According to CCSD(T)//ωB97X-D3(BJ), gaseous VO(NH2)3 (name: triamidooxovanadium) (remark: not checked against measurements; spin-contaminated) has a vertical ionization energy of 8.88 eV and an adiabatic ionization energy (AIE) of 8.49 eV.

According to B2GP-PLYP-D3(BJ)//ωB97X-D3(BJ), gaseous Mo(CO)2(NO) (name: dicarbonyl(nitrosyl)molybdenum) (remark: not checked against measurements; the double hybrid and the other functionals disagree; spin-contaminated) has a vertical ionization energy of 6.37 eV, an electron affinity (adiabatic) of 2.53 eV and a vertical detachment energy of the anion of 2.97 eV.

According to B2GP-PLYP-D3(BJ)//ωB97X-D3(BJ), gaseous Ru(allyl)Br (name: (allyl)bromoruthenium) (remark: not checked against measurements) has a vertical ionization energy of 8.25 eV, a vertical electron affinity of 1.77 eV, an electron affinity (adiabatic) of 1.88 eV and a vertical detachment energy of the anion of 1.95 eV.

According to CCSD(T)//ωB97X-D3(BJ), gaseous CMe4 (name: neopentane) has a vertical ionization energy of 11.41 eV and an adiabatic ionization energy (AIE) of 10.12 eV.

At the PBE0-D3(BJ)//ωB97X-D3(BJ) level, gaseous ZrMe(OMe) (name: methoxo(methyl)zirconium) (remark: not checked against measurements; a ground state's spin is unsure) shows a vertical ionization energy of 6.23 eV, an adiabatic ionization energy (AIE) of 5.87 eV, a vertical electron affinity of 0.45 eV and an electron affinity (adiabatic) of 0.53 eV.

According to B2GP-PLYP-D3(BJ)//ωB97X-D3(BJ), gaseous Ni(NH2)2 (name: diamidonickel) (remark: not checked against measurements) has a vertical ionization energy of 8.63 eV.

At the B2GP-PLYP-D3(BJ)//ωB97X-D3(BJ) level, gaseous Te2 (name: ditellurium) (remark: not checked against measurements) shows a vertical ionization energy of 8.22 eV, a vertical electron affinity of 1.88 eV and a vertical detachment energy of the anion of 2.03 eV.

According to r2SCAN-D4//ωB97X-D3(BJ), gaseous norbornadiene (name: bicyclo[2.2.1]hepta-2,5-diene) (remark: this method's mean absolute error is over its lab check's limit) has a vertical ionization energy of 8.30 eV.

According to PBE0-D3(BJ)//ωB97X-D3(BJ), gaseous Zn(NCO)2 (name: bis(isocyanato)zinc) (remark: not checked against measurements) has a vertical ionization energy of 10.42 eV, an adiabatic ionization energy (AIE) of 10.44 eV, a vertical electron affinity of 0.28 eV, an electron affinity (adiabatic) of 1.30 eV and a vertical detachment energy of the anion of 2.68 eV.

At the B2GP-PLYP-D3(BJ)//ωB97X-D3(BJ) level, gaseous W(CO)5(PH3) (name: pentacarbonyl(phosphine)tungsten) (remark: not checked against measurements) shows a vertical ionization energy of 8.08 eV, an adiabatic ionization energy (AIE) of 7.97 eV and a vertical electron affinity of 0.21 eV.

At the ωB97M-V//ωB97X-D3(BJ) level, gaseous Ta(OH)3 (name: trihydroxotantalum) (remark: not checked against measurements) shows a vertical ionization energy of 6.46 eV and an adiabatic ionization energy (AIE) of 6.34 eV.

According to PBE0-D3(BJ)//ωB97X-D3(BJ), gaseous TeEtF (name: ethylfluorotellurium) (remark: not checked against measurements) has a vertical ionization energy of 8.32 eV, an adiabatic ionization energy (AIE) of 8.25 eV, a vertical electron affinity of 0.31 eV, an electron affinity (adiabatic) of 1.00 eV and a vertical detachment energy of the anion of 1.91 eV.

At the r2SCAN-D4//ωB97X-D3(BJ) level, gaseous Ni(MeCp)H (name: hydrido(methylcyclopentadienyl)nickel) (remark: not checked against measurements) shows a vertical ionization energy of 7.78 eV, an adiabatic ionization energy (AIE) of 7.37 eV and a vertical detachment energy of the anion of 1.38 eV.

According to ωB97M-V//ωB97X-D3(BJ), gaseous Li(OH) (name: hydroxolithium) (remark: not checked against measurements) has a vertical ionization energy of 9.22 eV, an adiabatic ionization energy (AIE) of 8.75 eV and a vertical electron affinity of 0.02 eV.

At the CCSD(T)//ωB97X-D3(BJ) level, gaseous TiMeF (name: fluoro(methyl)titanium) (remark: not checked against measurements) shows a vertical ionization energy of 7.45 eV and an adiabatic ionization energy (AIE) of 7.25 eV.

According to r2SCAN-D4//ωB97X-D3(BJ), gaseous Ge(O)Me2 (name: dimethyloxogermanium) (remark: not checked against measurements) has a vertical ionization energy of 8.97 eV, an adiabatic ionization energy (AIE) of 8.70 eV, an electron affinity (adiabatic) of 0.78 eV and a vertical detachment energy of the anion of 1.60 eV.

According to ωB97M-V//ωB97X-D3(BJ), gaseous IrBr(CO)2 (name: bromodicarbonyliridium) (remark: not checked against measurements) has a vertical ionization energy of 9.39 eV, an adiabatic ionization energy (AIE) of 9.14 eV, a vertical electron affinity of 1.66 eV, an electron affinity (adiabatic) of 2.10 eV and a vertical detachment energy of the anion of 2.61 eV.

According to ωB97M-V//ωB97X-D3(BJ), gaseous Sr(O2CH) (name: (formato)strontium) (remark: not checked against measurements) has a vertical ionization energy of 5.15 eV, an adiabatic ionization energy (AIE) of 5.05 eV, a vertical electron affinity of 0.76 eV, an electron affinity (adiabatic) of 0.82 eV and a vertical detachment energy of the anion of 0.87 eV.

At the B2GP-PLYP-D3(BJ)//ωB97X-D3(BJ) level, gaseous SiH2(OH) (name: dihydrido(hydroxo)silicon) (remark: not checked against measurements) shows a vertical ionization energy of 8.29 eV, an adiabatic ionization energy (AIE) of 7.23 eV, a vertical electron affinity of 0.41 eV, an electron affinity (adiabatic) of 1.04 eV and a vertical detachment energy of the anion of 1.77 eV.

At the CCSD(T)//ωB97X-D3(BJ) level, gaseous RuCl4 (name: ruthenium tetrachloride) (remark: not checked against measurements; a ground state's spin is unsure) shows a vertical ionization energy of 9.60 eV, an adiabatic ionization energy (AIE) of 9.61 eV and an electron affinity (adiabatic) of 4.25 eV.

According to ωB97M-V//ωB97X-D3(BJ), gaseous AlCl2Br (name: bromodichloroaluminium) has a vertical ionization energy of 11.29 eV and an adiabatic ionization energy (AIE) of 10.85 eV.

According to PBE0-D3(BJ)//ωB97X-D3(BJ), gaseous OSiMe3 (name: trimethylsiloxyl radical) (remark: not checked against measurements) has a vertical ionization energy of 9.84 eV, an adiabatic ionisation energy to the rearranged cation of 6.04 eV, a vertical electron affinity of 2.16 eV and a vertical detachment energy of the anion of 3.15 eV.

At the PBE0-D3(BJ)//ωB97X-D3(BJ) level, gaseous SiMe3 (name: trimethylsilyl radical) (remark: not checked against measurements) shows a vertical ionization energy of 7.30 eV, an adiabatic ionization energy (AIE) of 6.24 eV, a vertical electron affinity of 0.17 eV and a vertical detachment energy of the anion of 1.26 eV.

According to B2GP-PLYP-D3(BJ)//ωB97X-D3(BJ), gaseous Mo(CO)3(PH3) (name: tricarbonyl(phosphine)molybdenum) (remark: not checked against measurements) has a vertical ionization energy of 7.98 eV, an adiabatic ionization energy (AIE) of 7.71 eV, a vertical electron affinity of 1.09 eV, an electron affinity (adiabatic) of 1.26 eV and a vertical detachment energy of the anion of 1.33 eV.

According to r2SCAN-D4//ωB97X-D3(BJ), gaseous MoH2F2 (name: difluorodihydridomolybdenum) (remark: not checked against measurements; a ground state's spin is unsure) has a vertical ionization energy of 9.34 eV, an adiabatic ionisation energy to the rearranged cation of 9.06 eV, a vertical electron affinity of 0.80 eV, an electron affinity (adiabatic) of 1.29 eV and a vertical detachment energy of the anion of 2.06 eV.

At the CCSD(T)//ωB97X-D3(BJ) level, gaseous InMe(OiPr) (name: isopropoxo(methyl)indium) (remark: not checked against measurements) shows a vertical ionization energy of 7.24 eV, an adiabatic ionization energy (AIE) of 6.37 eV, a vertical electron affinity of 1.38 eV, an electron affinity (adiabatic) of 1.85 eV and a vertical detachment energy of the anion of 2.17 eV.

At the r2SCAN-D4//ωB97X-D3(BJ) level, gaseous AlMe2Et (name: ethyldimethylaluminium) (remark: this method's mean absolute error is over its lab check's limit) shows a vertical ionization energy of 8.83 eV.

At the B2GP-PLYP-D3(BJ)//ωB97X-D3(BJ) level, gaseous SiMe3(OAc) (name: (acetato)trimethylsilane) (remark: not checked against measurements) shows a vertical ionization energy of 10.23 eV and an adiabatic ionization energy (AIE) of 8.96 eV.

According to ωB97M-V//ωB97X-D3(BJ), gaseous (SiMe2O)3 (name: hexamethylcyclotrisiloxane) has a vertical ionization energy of 9.70 eV and an adiabatic ionization energy (AIE) of 9.16 eV.

At the B2GP-PLYP-D3(BJ)//ωB97X-D3(BJ) level, gaseous TaO2I (name: iododioxotantalum) (remark: not checked against measurements) shows a vertical ionization energy of 10.07 eV, an adiabatic ionization energy (AIE) of 9.75 eV and an electron affinity (adiabatic) of 2.68 eV.

According to PBE0-D3(BJ)//ωB97X-D3(BJ), gaseous InMe2(SiH3) (name: dimethyl(silyl)indium) (remark: not checked against measurements) has a vertical ionization energy of 8.65 eV, an adiabatic ionization energy (AIE) of 7.78 eV, a vertical electron affinity of 0.19 eV, an electron affinity (adiabatic) of 0.66 eV and a vertical detachment energy of the anion of 1.34 eV.

According to ωB97M-V//ωB97X-D3(BJ), gaseous Si(OEt)2 (name: diethoxosilicon) (remark: not checked against measurements) has a vertical ionization energy of 9.08 eV and an adiabatic ionization energy (AIE) of 8.37 eV.